compound; space group; case; theory; electron work function [eV]
V2S3(10-11) surface; #167; thickness t = 9.3 Å; PBEsol; 5.26
ThNiSi(110) surface; #109; thickness t = 10.0 Å; PBEsol; 3.61